Q: What does DFT (PBEsol) give for the (110) surface of HfZrCSi (space group P4/mmm) (5.0 Å film)?
A: The average DOS within approximately ±0.2 eV of the Fermi level is 0.221 states/eV per atom.

Task: estimate the DFT (r2SCAN) result for ScInBiO2 (space group I4mm).
Answer: cell volume per atom 18.3 Å3/atom